When the addition WOCl4(g) + HBr(g) → W(OH)BrCl4(g) is calculated with ωB97M-V//ωB97X-D3(BJ) (remark: not checked against measurements), the reaction enthalpy at 298 K is 42.4 kJ/mol, the Gibbs energy of reaction at 100 °C and 1 bar is 92.8 kJ/mol, the Gibbs energy of reaction at 200 °C and 1 bar is 106.6 kJ/mol, the Gibbs energy of reaction at 300 °C and 1 bar is 120.2 kJ/mol and the Gibbs energy of reaction at 400 °C and 1 bar is 133.8 kJ/mol.
When the protolytic elimination of HF from IrHF5 + H2 to form IrH2F4 in the gas phase is calculated with PBE0-D3(BJ)//ωB97X-D3(BJ) (remark: the same calculation in ωB97M-V missed its lab check on transition metals' reaction enthalpies; a species has a lower, rearranged form; strong spin-orbit coupling is left out), the reaction enthalpy at 298 K is -143.5 kJ/mol.
When the protolytic elimination of CH4 from Pt(CH3)2(CO)2 + HCOOH to form Pt(HCOO)(CH3)(CO)2 in the gas phase is calculated with ωB97M-V//ωB97X-D3(BJ) (remark: this method missed its lab check on transition metals' reaction enthalpies), the reaction enthalpy at 298 K is -62.0 kJ/mol, the Gibbs energy of reaction at 100 °C and 1 bar is -47.4 kJ/mol, the Gibbs energy of reaction at 200 °C and 1 bar is -43.5 kJ/mol, the Gibbs energy of reaction at 300 °C and 1 bar is -39.7 kJ/mol and the Gibbs energy of reaction at 400 °C and 1 bar is -35.8 kJ/mol.
We ran ωB97M-V//ωB97X-D3(BJ) on the gas-phase abstraction reaction of GeCl4 with GeH3 to give GeCl3 and GeH3Cl and found that its reaction enthalpy at 298 K is -27.2 kJ/mol, its Gibbs energy of reaction at 100 °C and 1 bar is -35.3 kJ/mol, its Gibbs energy of reaction at 200 °C and 1 bar is -37.4 kJ/mol, its Gibbs energy of reaction at 300 °C and 1 bar is -39.4 kJ/mol and its Gibbs energy of reaction at 400 °C and 1 bar is -41.4 kJ/mol.
We ran PW6B95-D3(BJ)//ωB97X-D3(BJ) on the gas-phase abstraction reaction of Nb(CH3)3Cl2 with SiCl3 to give Nb(CH3)3Cl and SiCl4 (remark: the same calculation in ωB97M-V missed its lab check on transition metals' reaction enthalpies) and found that its reaction enthalpy at 298 K is -75.0 kJ/mol.
We ran PBE0-D3(BJ)//ωB97X-D3(BJ) on the gas-phase ligand exchange NbH3Cp2 + Al(CH3)3 → NbH3(CH3)Cp + Al(CH3)2Cp (remark: not checked against measurements) and found that its reaction enthalpy at 298 K is 215.8 kJ/mol.
When the ligand redistribution HfI4(g) + TiCl4(g) → HfClI3(g) + TiCl3I(g) is calculated with PBE0-D3(BJ)//ωB97X-D3(BJ) (remark: not checked against measurements), the reaction enthalpy at 298 K is -4.7 kJ/mol.
We ran ωB97M-V//ωB97X-D3(BJ) on the gas-phase protolysis Ti(CH3O)Br3 + CH3OH → Ti(CH3O)2Br2 + HBr (remark: this method missed its lab check on transition metals' reaction enthalpies) and found that its reaction enthalpy at 298 K is -5.7 kJ/mol, its Gibbs energy of reaction at 100 °C and 1 bar is -4.5 kJ/mol, its Gibbs energy of reaction at 200 °C and 1 bar is -3.8 kJ/mol, its Gibbs energy of reaction at 300 °C and 1 bar is -3.1 kJ/mol and its Gibbs energy of reaction at 400 °C and 1 bar is -2.4 kJ/mol.
When the ligand redistribution RhHF5(g) + AlH3(g) → RhH2F4(g) + AlH2F(g) is calculated with PBE0-D3(BJ)//ωB97X-D3(BJ) (remark: not checked against measurements; a species has a lower, rearranged form; a species is a high-lying quartet, not what would really form), the reaction enthalpy at 298 K is -247.1 kJ/mol.
We ran CCSD(T)//ωB97X-D3(BJ) on the protolytic ligand substitution of In(CH3)3(g) with (CH3)3CNH2(g) that produces In((CH3)3CNH)(CH3)2(g) and releases CH4(g) and found that its reaction enthalpy at 298 K is -54.6 kJ/mol.
When the gas-phase abstraction Rh(EtCp)(CO)2 + F → Rh(cyclo[C(CH2CH2)CHCHCHCH])(CO)2 + HF is calculated with PBE0-D3(BJ)//ωB97X-D3(BJ) (remark: the same calculation in ωB97M-V missed its lab check on transition metals' reaction enthalpies), the reaction enthalpy at 298 K is -139.9 kJ/mol.
We ran PW6B95-D3(BJ)//ωB97X-D3(BJ) on the protolytic elimination of CH3OH from Si(OCH3)4 + CH3CH2OH to form Si(OCH2CH3)(OCH3)3 in the gas phase and found that its reaction enthalpy at 298 K is -2.1 kJ/mol.
We ran PW6B95-D3(BJ)//ωB97X-D3(BJ) on the gas-phase protolysis Ti(NH2)2Br2 + NH3 → Ti(NH2)3Br + HBr (remark: the same calculation in ωB97M-V missed its lab check on transition metals' reaction enthalpies) and found that its reaction enthalpy at 298 K is 81.7 kJ/mol.
We ran ωB97M-V//ωB97X-D3(BJ) on the gas-phase oxidative addition Mo(EtCp)2 + SiH4 → MoH(EtCp)2(SiH3) (remark: this method missed its lab check on transition metals' reaction enthalpies) and found that its reaction enthalpy at 298 K is -137.8 kJ/mol, its Gibbs energy of reaction at 100 °C and 1 bar is -71.6 kJ/mol, its Gibbs energy of reaction at 200 °C and 1 bar is -54.1 kJ/mol, its Gibbs energy of reaction at 300 °C and 1 bar is -36.8 kJ/mol and its Gibbs energy of reaction at 400 °C and 1 bar is -19.6 kJ/mol.
When the protolytic elimination of HI from Ta(NH2)3I2 + NH3 to form Ta(NH2)4I in the gas phase is calculated with PBE0-D3(BJ)//ωB97X-D3(BJ) (remark: the same calculation in ωB97M-V missed its lab check on transition metals' reaction enthalpies), the reaction enthalpy at 298 K is 55.1 kJ/mol.
When the gas-phase ligand exchange Ru(CH3)Cp(CO)2 + AlCl3 → RuCpCl(CO)2 + Al(CH3)Cl2 is calculated with ωB97M-V//ωB97X-D3(BJ) (remark: not checked against measurements), the reaction enthalpy at 298 K is 34.3 kJ/mol, the Gibbs energy of reaction at 100 °C and 1 bar is 26.3 kJ/mol, the Gibbs energy of reaction at 200 °C and 1 bar is 24.6 kJ/mol, the Gibbs energy of reaction at 300 °C and 1 bar is 23.0 kJ/mol and the Gibbs energy of reaction at 400 °C and 1 bar is 21.5 kJ/mol.
We ran r2SCAN-D4//ωB97X-D3(BJ) on the gas-phase ligand exchange Ti(N(CH3)2)2Cl2 + BH3 → TiH(N(CH3)2)Cl2 + BH2N(CH3)2 (remark: not checked against measurements) and found that its reaction enthalpy at 298 K is -33.5 kJ/mol.
When Cu(Me-amd) + CH3 → Cu(CH3NC(CH2)NCH3) + CH4 in the gas phase (Me-amd: N,N'-dimethylacetamidinate) is calculated with PBE0-D3(BJ)//ωB97X-D3(BJ) (remark: the same calculation in ωB97M-V missed its lab check on transition metals' reaction enthalpies), the reaction enthalpy at 298 K is -37.6 kJ/mol.
We ran r2SCAN-D4//ωB97X-D3(BJ) on the gas-phase abstraction Al(C2H5)3 + CF3 → Al(CH3CH)(C2H5)2 + CHF3 and found that its reaction enthalpy at 298 K is -53.9 kJ/mol.
We ran PBE0-D3(BJ)//ωB97X-D3(BJ) on the gas-phase abstraction reaction of RuF5 with GeH3 to give RuF4 and GeH3F (remark: the same calculation in ωB97M-V missed its lab check on transition metals' reaction enthalpies) and found that its reaction enthalpy at 298 K is -269.6 kJ/mol.
When the ligand redistribution Nb(CH3)2F3(g) + Al(CH3)3(g) → Nb(CH3)3F2(g) + Al(CH3)2F(g) is calculated with r2SCAN-D4//ωB97X-D3(BJ) (remark: not checked against measurements), the reaction enthalpy at 298 K is -20.6 kJ/mol.
When the gas-phase proton-transfer ligand exchange between WO2Cl2 and HN(CH3)2 forming WO2(N(CH3)2)Cl + HCl is calculated with PBE0-D3(BJ)//ωB97X-D3(BJ) (remark: the same calculation in ωB97M-V missed its lab check on transition metals' reaction enthalpies), the reaction enthalpy at 298 K is 8.0 kJ/mol.
When the protolytic elimination of HCl from VOCl3 + CH3OH to form VO(CH3O)Cl2 in the gas phase is calculated with ωB97M-V//ωB97X-D3(BJ) (remark: this method missed its lab check on transition metals' reaction enthalpies), the reaction enthalpy at 298 K is -25.1 kJ/mol, the Gibbs energy of reaction at 100 °C and 1 bar is -20.6 kJ/mol, the Gibbs energy of reaction at 200 °C and 1 bar is -19.1 kJ/mol, the Gibbs energy of reaction at 300 °C and 1 bar is -17.6 kJ/mol and the Gibbs energy of reaction at 400 °C and 1 bar is -16.3 kJ/mol.
When the ligand redistribution TaH3F2(g) + AlH3(g) → TaH4F(g) + AlH2F(g) is calculated with r2SCAN-D4//ωB97X-D3(BJ) (remark: not checked against measurements), the reaction enthalpy at 298 K is 51.5 kJ/mol.